[r²SCAN] Cs2P2SO5 [Imm2], biaxially strained by +1% in the (001) plane: lattice constant a = 6.865 Å, lattice constant b = 8.631 Å, lattice constant c = 8.124 Å, density = 3.035 g/cm³, mean distance to the nearest neighbour = 1.943 Å, shortest distance from S to its first shell of neighbours = 2.139 Å